Computed values

Within r2SCAN+rVV10, monoclinic In2ZrF6 (C2/m) is found to have a vertical distance between the top and bottom atoms of a layer of 4.24 Å, a center-to-center distance between adjacent layers in the bulk of 6.40 Å and a closest atomic contact between neighboring layers of 3.37 Å.
Within r2SCAN+rVV10, monoclinic silicon(IV) sulfide (P21/c) is found to have a vertical distance between the top and bottom atoms of a layer of 3.13 Å, a center-to-center distance between adjacent layers in the bulk of 6.01 Å and a closest atomic contact between neighboring layers of 3.76 Å.